Simulation summary

We ran PET-OMat-S (machine-learned potential) on MnCo6Ni5 (P3m1, #156) and found that its Voigt–Reuss–Hill shear modulus is 91.58 GPa, its Young's modulus (Voigt–Reuss–Hill average) is 231.0 GPa, its elastic tensor component C11 is 300.4 GPa, its elastic tensor component C12 is 112.0 GPa, its elastic tensor component C13 is 73.26 GPa and its elastic tensor component C33 is 332.0 GPa. We ran SevenNet-l3i5+D3(BJ) (machine-learned potential) on Ba2ZrPbO6 (P4/mmm, #123) and found that its Voigt–Reuss–Hill shear modulus is 76.28 GPa, its Young's modulus (Voigt–Reuss–Hill average) is 191.8 GPa, its elastic tensor component C11 is 255.0 GPa, its elastic tensor component C12 is 71.01 GPa, its elastic tensor component C13 is 71.51 GPa and its elastic tensor component C33 is 248.2 GPa. When Fe3PtNi8 (C2/m, #12) is calculated with EAM (force field), the Voigt–Reuss–Hill shear modulus is 66.97 GPa and the Young's modulus (Voigt–Reuss–Hill average) is 177.8 GPa. We ran DFT (LDA) on 2H-GaP and found that its Voigt–Reuss–Hill shear modulus is 52.26 GPa, its Young's modulus (Voigt–Reuss–Hill average) is 131.8 GPa, its elastic tensor component C11 is 168.7 GPa, its elastic tensor component C12 is 61.34 GPa and its elastic tensor component C13 is 43.21 GPa. In the lab, GaP (F-43m) shows a shear modulus of 56.5 GPa and a Young's modulus of 139 GPa (polycrystal, 298 K). When Sn4S7Se (P3m1, #156) is calculated with PET-MAD-S 1.6+D3(BJ) (machine-learned potential), the Voigt–Reuss–Hill shear modulus is 22.30 GPa, the Young's modulus (Voigt–Reuss–Hill average) is 56.33 GPa, the elastic tensor component C11 is 127.3 GPa, the elastic tensor component C12 is 43.64 GPa, the elastic tensor component C13 is 13.13 GPa and the elastic tensor component C33 is 37.17 GPa. We ran DFT-PBEsol on Sn3N4 (I-43d, #220) and found that its Voigt–Reuss–Hill shear modulus is 39.49 GPa, its Young's modulus (Voigt–Reuss–Hill average) is 101.0 GPa, its elastic tensor component C11 is 97.01 GPa, its elastic tensor component C12 is 65.70 GPa and its elastic tensor component C44 is 72.03 GPa. Experiment gives Sn3N4 (γ, spinel, Fd-3m) a shear modulus of 64 GPa (nanoindentation). We ran MACE-MPA-0 (machine-learned potential) on MgCd2ZnO4 (P3m1, #156) and found that its Voigt–Reuss–Hill shear modulus is 28.46 GPa, its Young's modulus (Voigt–Reuss–Hill average) is 77.91 GPa, its elastic tensor component C11 is 133.1 GPa, its elastic tensor component C12 is 73.77 GPa, its elastic tensor component C13 is 76.29 GPa and its elastic tensor component C33 is 180.0 GPa. When ZrHfC2 (P4/mmm, #123) is calculated with PET-OMAD-S (machine-learned potential), the Voigt–Reuss–Hill shear modulus is 147.2 GPa, the Young's modulus (Voigt–Reuss–Hill average) is 362.4 GPa, the elastic tensor component C11 is 416.4 GPa, the elastic tensor component C12 is 171.3 GPa, the elastic tensor component C13 is 85.54 GPa and the elastic tensor component C33 is 500.3 GPa.